a dielectric-dependent hybrid+SOC run on β-(Al0.25Ga0.75)2O3/β-(Al0.375Ga0.625)2O3 interface, coherently strained to (001)-oriented β-(Al0.375Ga0.625)2O3 (remark: this method failed a lab check: barrier for holes) finished: hole barrier from the first layer into the second = 0.0894 eV
r2SCAN+rVV10 run on delafossite PtCoO2(0001) on top of orthorhombic Si2CN4(100) finished: shortest distance across = 2.01 Å, interface dipole = 0.0562 eV